First-principles data

alpha-quartz SiO2 (P3221), Ge on Si's site next to interstitial K, charge 0, spin 1/2, about C1 symmetry, nucleus: O with 1 Si at 1.59 Å and 1 Ge at 1.84 Å, 1.84 Å from the atom with the most spin; HSE06 hybrid DFT (remark: this charge is never the stable one); l = 1 component of the spin population in the atom's PAW sphere: 0.133 electrons
gallium nitride, Li substituting for Ga neighboring interstitial F, charge -2, spin 1/2, about Cs symmetry, nucleus: N with 4 Ga at 1.93 to 1.97 Å, 2.76 Å from the atom with the most spin; HSE06 hybrid DFT; l = 1 component of the spin population in the atom's PAW sphere: 0.048 electrons